Computed values

| Crystal | Space group | System | Functional | Remark | Result |
|---|---|---|---|---|---|
| bilayer of WSiGeN4 (N-Si-N-W-N-Ge-N from the bottom) on WSi2N4 midway between AbBcBbA BaAcAaB and AbBcBbA CbBaBbC stacking | - | stacking notation starts at the bottom, capitals mark anions, common in-plane lattice imposed on the layers | rev-vdW-DF2 | not checked against measurements | energy relative to the AbBcBbA BaAcAaB stacking 35.67 meV per unit cell; vdW gap d_vdW (atomic plane to atomic plane) 3.094 angstrom; potential step (top vacuum minus bottom vacuum) -544.9 mV |
| bare Ir(111) | - | band of the skeletal bend at N bonded to two C and two Ir (mixed with the rock of CH3 bonded to N; the highest in wavenumber of 3 such; one mode per cell) at the reacting site after the step Hf(NMe2)4 → Hf(NMe2)3* + NMe2*, 1.0 nm² cell | rev-vdW-DF2 | such values missed their lab check in r2SCAN+rVV10; the product may have lower forms | band position (harmonic approximation) 518 1/cm |
| amorphous In-Ga-Zn-O (In:Ga:Zn = 3:1:1) | - | In atom (bonded to 4 O and 1 H; to 5 O without the defect; 1.79 Å from the defect) at an O vacancy holding one H (charge +1; as H on metal; the missing O was bonded to 2 In and 2 Zn; nearest metals Zn at 1.5 Å, In at 2.2 Å, In at 2.3 Å, Zn at 2.3 Å and Zn at 3.4 Å) | r²SCAN | such values missed their lab check, which had only other elements; a learned potential made the glass | QCC C_Q for In-115 -320 MHz; η_Q 0.73 |
| SiC | F-43m | interstitial Al at the C core of the 90° Shockley partial, Burgers vector 1/6⟨112⟩, line along ⟨110⟩, glide plane (111), core structure: glide set, with the double-period reconstruction, one defect per 12.3 Å of line | r²SCAN | - | nearest-neighbour distance of Al in the bulk, charge state +3 1.89 angstrom; Lowdin charge of Al, bulk defect in charge state +3 0.89 e |
| amorphous In-Ga-Zn-O (In:Ga:Zn = 1:3:6) | - | O atom (bonded to 2 Ga and 1 Zn; 2.06 Å from the defect) at an O vacancy (charge +2; the missing O was bonded to 1 In, 1 Ga and 2 Zn; nearest metals Ga at 2.2 Å, Zn at 2.2 Å, Zn at 2.3 Å, In at 2.5 Å and Zn at 2.9 Å) | HSE06 on r²SCAN geometries | such values missed their lab check; a learned potential made the glass | C_Q (e²qQ/h) of ¹⁷O 5.13 MHz |
| amorphous GaZnO_x (Ga/Zn = 2/1) | - | Zn atom (bonded to 4 O; 3.81 Å from the defect) (the lower in coupling of 2 such) at an O vacancy (charge 0; the missing O was bonded to 2 Ga and 1 Zn; nearest metals Ga at 1.4 Å, Ga at 1.7 Å, Zn at 2.1 Å, Ga at 3.5 Å and Ga at 3.8 Å) | LAK on r²SCAN geometries | such values missed their lab check; a learned potential made the glass; the sign means little, as η is near 1 | C_Q(⁶⁷Zn) -21.8 MHz |
| non-crystalline AlOF | - | ligand transfer F* + SiHCl(CH3)2 → H* + SiFCl(CH3)2, which hands H to a top Al atom (originally bonded to 4 F and 2 O), lateral cell area of 1.39 nm² | r²SCAN+rVV10 | this method missed its lab check on barriers; a lower path may exist; includes a rearrangement after desorption; one site of one small amorphous model; the barrier may be largely the molecule's release from another site; the starting site has a lower form | overall barrier including desorption (largest rise from any state to a later one) 1.80 eV |
| amorphous InZnO_x (In/Zn = 1/2) | - | Zn atom (bonded to 5 O; 3.66 Å from the defect) at an O vacancy holding two H (charge 0; as two H on metals; the missing O was bonded to 2 In and 1 Zn; nearest metals Zn at 1.8 Å, In at 1.9 Å, In at 2.4 Å, In at 3.1 Å and Zn at 3.6 Å) | r²SCAN | not checked against measurements; a learned potential made the glass; with the core hole its sign may differ | Zn 1s binding energy shift in the initial-state approximation, relative to the Zn mean in the pristine film -0.12 eV; change in the atom's initial-state Zn 1s binding energy on introducing the defect 0.04 eV |
| amorphous InGaO_x (In/Ga = 1/5) | - | O atom (of a hydroxyl; neighbours Ga at 1.86 Å (which has 4 O), In at 2.11 Å (6 O); H at 1.001 Å; 1.0 Å from the defect) at interstitial H (charge -1; as a hydroxyl; nearest metals Ga at 2.2 Å, Ga at 2.3 Å, In at 2.7 Å, Ga at 3.3 Å and Ga at 3.6 Å) | r²SCAN | such values missed their lab check; a learned potential made the glass; the structure isn't a minimum in HSE06; it may ionize in a larger cell; metals trap two of the electrons, and in HSE06 such forms are almost never as stable as charge +1; the sign means little, as η is near 1 | C_Q (e²qQ/h) of ¹⁷O 5.40 MHz; η_Q 0.97 |
| amorphous In-Ga-Zn-O (In:Ga:Zn = 1:2:1) | - | O atom (bonded to 1 In, 1 Ga and 1 Zn; to 1 In, 2 Ga and 1 Zn without the defect; 3.26 Å from the defect) at an O vacancy holding one H (charge -1; as H on metal; the missing O was bonded to 1 In, 1 Ga and 1 Zn; nearest metals Zn at 1.7 Å, Ga at 1.9 Å, In at 2.6 Å, Ga at 3.0 Å and Ga at 3.4 Å) | LAK on r²SCAN geometries | such values missed their lab check; a learned potential made the glass; it may ionize in a larger cell; metals trap two of the electrons, and in HSE06 such forms are almost never as stable as charge +1 | C_Q (e²qQ/h) of ¹⁷O 4.64 MHz |
| (NH₂ + H)/AlN(10-10) at a coverage of one NH₂ on each surface Al and one H on each surface N | - | reaction N-H* + AlH3(NEtMe2) → N-AlH2(NEtMe2)* + H2 (first ligand exchange), periodic cell with a 0.93 nm² cross section | HSE06-D3(BJ)//r²SCAN+rVV10 | not checked against measurements | E(pre-reaction complex) − E(surface) − E(gas-phase reactant) -1.14 eV; overall reaction energy ΔE (isolated reactants → isolated products) -1.03 eV; energy of the adsorbed products relative to the separated reactants, prior to desorption -1.11 eV; E_des of the gas-phase product 0.08 eV |
| Rh (rhodium) | Fm-3m, No. 225 | cleavage through a sheet of Cr on Rh sites in the (111) plane, 4.0 Cr atoms/nm² (1 per 4 primitive in-plane cells), charge-neutral supercell, cleavage plane between atomic layers 2.19 Å apart, Cr in the crystal prior to cleavage | r²SCAN | r2SCAN probably overstates the clean faces' magnetism | Cr Bader charge 1.01 e; closest Cr-Rh contact 2.675 angstrom; Cr magnetic moment 2.60 Bohr magnetons; out-of-plane expansion at the sheet 0.02 angstrom |